Computed values

ωB97M-V/SMD//B3LYP-D4 predicts that the second intermediate in the aqueous cleavage of the Sn-N bond of SnF3-NHSn(OH)3 (a cluster model of the oxidised surface of a nitride of Sn) by H2O2 (keeping its O-O bond) (3 further explicit waters, etchant at 1 mol/L, a path on which the metal first binds the new group; at this point: with the bond whole and a new group other than water on the metal) has a Sn-N Wiberg bond order (bond to the leaving group) of 0.50, an intrinsic atomic orbital charge on the central Sn of 2.04 e and an intrinsic atomic orbital charge on the leaving N of -0.95 e.

ωB97M-V/SMD//B3LYP-D4 gives the first transition state in the aqueous cleavage of the Sn-N bond of SnF3-NHSn(OH)3 (a cluster model of the oxidised surface of a nitride of Sn) by F⁻ (3 further explicit waters, etchant at 1 mol/L, a path on which the metal first binds the new group; at this point: Sn-F forms) a Sn-N Wiberg bond order (bond to the leaving group) of 0.57, an intrinsic atomic orbital charge on the central Sn of 2.05 e, an intrinsic atomic orbital charge on the leaving N of -0.94 e and a Sn-F Wiberg bond order (forming bond) of 0.06.